Relaxed structures from a DFT study of the aqueous equilibrium [Ga(C2O4)2(H2O)2]⁻ + C2O4²⁻ ⇌ [Ga(C2O4)3]³⁻ + 2 H2O; ligand, in any protonation state: oxalate

They can include metastable forms and fragments. Learned potentials proposed many of the starting structures.

A dissolved species (6 C, 1 Ga and 12 O atoms, charge -3, singlet), relaxed in B3LYP-D4 in a continuum of water:
19
pbc="F F F"
Ga 0 0 0.001
O 0.191 -1.489 -1.307
C -0.906 -2.093 -1.598
O -1.021 -3.032 -2.385
C -2.164 -1.535 -0.85
O -1.913 -0.549 -0.063
O -3.27 -2.038 -1.04
O 0.495 -1.198 1.513
C 0.373 -0.672 2.68
O 0.619 -1.229 3.748
C -0.137 0.809 2.664
O -0.362 1.276 1.487
O -0.291 1.421 3.72
O 0.799 2.902 -2.621
C 0.757 2.006 -1.78
O -0.308 1.417 -1.364
C 2.077 1.485 -1.116
O 1.899 0.544 -0.259
O 3.161 1.975 -1.429

A dissolved species with 12 outer waters (6 C, 1 Ga, 24 H and 24 O atoms, charge -3, singlet), relaxed in B3LYP-D4 in a continuum of water:
55
pbc="F F F"
Ga 0.037 -0.371 -0.171
O 0.326 -1.93 -1.369
C -0.703 -2.67 -1.535
O -0.742 -3.69 -2.232
C -1.976 -2.189 -0.769
O -1.805 -1.112 -0.096
O -3.024 -2.831 -0.847
O 0.684 -1.392 1.412
C 0.527 -0.809 2.545
O 0.8 -1.281 3.648
C -0.075 0.627 2.435
O -0.383 0.973 1.242
O -0.22 1.322 3.445
O 0.418 2.445 -2.962
C 0.508 1.584 -2.08
O -0.471 0.923 -1.593
C 1.9 1.228 -1.468
O 1.854 0.333 -0.551
O 2.915 1.794 -1.873
O 0.271 0.809 6.153
H -0.021 1.649 6.538
H 0.127 0.919 5.188
O -2.146 3.181 -3.771
H -2.004 3.885 -4.421
H -1.241 2.915 -3.492
O 1.121 -4.031 3.989
H 1.043 -3.053 3.895
H 0.483 -4.263 4.682
O -2.741 -5.563 -2.729
H -3.546 -5.335 -2.241
H -2.106 -4.85 -2.495
O -0.952 4.006 3.307
H -0.69 3.06 3.387
H -0.209 4.502 3.683
O 0.197 -4.213 1.32
H 0.47 -4.343 2.252
H 0.343 -3.255 1.199
O 5.282 1.18 -0.541
H 4.449 1.393 -1.022
H 5.962 1.708 -0.985
O 2.334 3.961 -4.314
H 1.755 4.5 -4.872
H 1.718 3.403 -3.791
O 1.613 -4.365 -3.571
H 0.782 -4.135 -3.097
H 1.404 -5.182 -4.048
O -5.22 -1.759 0.491
H -5.966 -2.321 0.236
H -4.446 -2.143 0.018
O -0.834 3.656 0.532
H -0.695 2.693 0.646
H -0.904 3.965 1.462
O 1.409 4.751 -0.622
H 0.613 4.357 -0.186
H 1.772 5.361 0.037
